First-principles data

Compound, System, Method, Remark, "O 1s BE (vs. E_vac of the adsorbate-free surface, one-point calibration to experiment) [eV]", O 1s relative binding energy (substrate line set to zero) [eV], Initial-state component of the O 1s binding energy shift with respect to the substrate line [eV], Final-state contribution to the O 1s core-level shift relative to the substrate peak [eV]
amorphous InGaZnO4 with 6.9 OH groups/nm², "surface O atom (bonded to Ga and In, and to Al of the adsorbate; 0.4 Å below the adsorbate-free surface's top heavy atom; one of 2 alike) beside the adsorbed product of the step O-H* + O-AlMe2* → (O)2AlMe* + CH4 (earlier: AlMe3 monomer binds at O-H and loses Me as CH4), coverage 0.86 per nm²", r²SCAN ΔSCF on r²SCAN+rVV10 geometries, "its lab check passed, but had no case like this; one small patch, and a learned potential made the glass; the surface is metastable, as it has a lower form; the product may have lower forms", 535.38, 0.83, 0.22, 0.61